First-principles data

Within HSE, monoclinic BaN₂ (barium diazenide) (C2/c, No. 15) is found to have a computed electronic band gap of 0.0 eV.
monoclinic AsCLi₂MnO₇ (P2₁/m, No. 11) was studied in r2SCAN+U shifted to the HSE06 gap, where its refractive index extrapolated to infinite wavelength equals 1.73, its optical permittivity ε_opt equals 3.01, its index of refraction n for 589 nm light equals 1.78, its optical anisotropy Δn in the long-wavelength limit equals 0.161, its 589 nm birefringence equals 0.192 and its V_d equals 18.
Within r²SCAN, orthorhombic Al₄CaNi₂Sc (Amm2, No. 38) is found to have a modulus of rigidity (G) of 57.1 GPa, an E-modulus of 141 GPa, a Poisson ratio (ν) of 0.23, a ρ_calc of 3.80 g cm⁻³, a B of 85.1 GPa and a universal anisotropy index A^U of 0.58.
Within r2SCAN+rVV10, monoclinic Br₇Ga₃Th (Cm, No. 8) is found to have an electric field gradient V_zz at Th of 8.34 ×10²¹ V/m², an asymmetry parameter of the electric field gradient at Th of 0.57, a Th quadrupolar coupling magnitude of 627 MHz and a highest nuclear quadrupole resonance frequency of thorium of 178 MHz.